Simulation summary

formula & method & remark & shortest Bi–S interatomic distance at charge -1 [Å] & Bader charge on Bi (q = -1) [e] & net spin magnetic moment (q = -2) [μ_B] & shortest Bi–S interatomic distance at charge -2 [Å] & Bader charge on Bi (q = -2) [e] \\
\hline
Bi on Mo's site in free-standing monolayer 2H-MoS2 & hybrid DFT (HSE06) & such sites, shapes and spins missed their lab check & 2.63 & 1.38 & 1 & 2.66 & 1.36 \\